Calculated properties

Task: estimate the r2SCAN meta-GGA result for a Ta$_3$Ni electrode on a-HfSiO$_4$ (remark: a learned potential made the glass).
Answer: vacuum work function of the separated metal slab 4.035 eV and unrelaxed work of separation 2.017 J m-2

Q: What does r2SCAN meta-GGA give for a crystalline HfTi electrode on a-Al$_2$O$_3$ (remark: a learned potential made the glass)?
A: The vacuum work function of the separated metal slab is 4.055 eV and the unrelaxed work of separation is 4.049 J m-2.

Task: estimate the r2SCAN meta-GGA result for crystalline Ta on amorphous HfO2 with 7 O/nm² between them (remark: a learned potential made the glass).
Answer: vacuum work function of the separated metal slab 4.826 eV and unrelaxed work of separation 2.080 J m-2

Task: estimate the r2SCAN meta-GGA result for an Os$_3$Pt electrode on a-ZrO$_2$ (remark: a learned potential made the glass).
Answer: vacuum work function of the separated metal slab 4.970 eV and unrelaxed work of separation 2.058 J m-2

Q: What does r2SCAN meta-GGA give for Ru3Sr on amorphous Al2O3 (remark: a learned potential made the glass)?
A: The vacuum work function of the separated metal slab is 2.444 eV and the unrelaxed work of separation is 1.867 J m-2.

Q: What does r2SCAN meta-GGA give for a largely disordered Re$_3$Pb electrode on a-ZrO$_2$, interfacial oxygen 2 nm⁻² (remark: a learned potential made the glass)?
A: The vacuum work function of the separated metal slab is 4.625 eV and the unrelaxed work of separation is 1.595 J m-2.

Task: estimate the r2SCAN meta-GGA result for a Ga$_3$Zr electrode on a-HfO$_2$ (remark: a learned potential made the glass).
Answer: vacuum work function of the separated metal slab 4.057 eV and unrelaxed work of separation 1.111 J m-2

Q: What does r2SCAN meta-GGA give for a crystalline Au$_3$Cu electrode on a-Al$_2$O$_3$, interfacial oxygen 7 nm⁻² (remark: a learned potential made the glass)?
A: The vacuum work function of the separated metal slab is 5.936 eV and the unrelaxed work of separation is 1.882 J m-2.

Q: What does r2SCAN meta-GGA give for a crystalline PtTc electrode on a-Al$_2$O$_3$, interfacial oxygen 7 nm⁻² (remark: a learned potential made the glass)?
A: The vacuum work function of the separated metal slab is 6.029 eV and the unrelaxed work of separation is 1.683 J m-2.

Q: What does r2SCAN meta-GGA give for a crystalline W$_3$Tl electrode on a-Al$_2$O$_3$, interfacial oxygen 4.5 nm⁻² (remark: a learned potential made the glass)?
A: The vacuum work function of the separated metal slab is 4.664 eV and the unrelaxed work of separation is 1.797 J m-2.

Task: estimate the r2SCAN meta-GGA result for a crystalline Nb$_3$Sc electrode on a-Al$_2$O$_3$, interfacial oxygen 4.5 nm⁻² (remark: a learned potential made the glass).
Answer: vacuum work function of the separated metal slab 3.400 eV and unrelaxed work of separation 2.342 J m-2

Task: estimate the r2SCAN meta-GGA result for a largely disordered Sc electrode on a-ZrO$_2$, interfacial oxygen 7 nm⁻² (remark: a learned potential made the glass).
Answer: vacuum work function of the separated metal slab 3.205 eV

Task: estimate the r2SCAN meta-GGA result for a crystalline Au$_3$Ni electrode on a-HfO$_2$, interfacial oxygen 4.5 nm⁻² (remark: a learned potential made the glass).
Answer: vacuum work function of the separated metal slab 6.510 eV and unrelaxed work of separation 2.738 J m-2

Q: What does r2SCAN meta-GGA give for Sr3Ir on amorphous Al2O3 (remark: a learned potential made the glass)?
A: The vacuum work function of the separated metal slab is 2.527 eV.

Task: estimate the r2SCAN meta-GGA result for HfSn on amorphous Al2O3 (remark: a learned potential made the glass).
Answer: vacuum work function of the separated metal slab 4.102 eV and unrelaxed work of separation 1.184 J m-2

Q: What does r2SCAN meta-GGA give for a crystalline Ag$_3$Nb electrode on a-Al$_2$O$_3$, interfacial oxygen 4.5 nm⁻² (remark: a learned potential made the glass)?
A: The vacuum work function of the separated metal slab is 5.093 eV and the unrelaxed work of separation is 2.596 J m-2.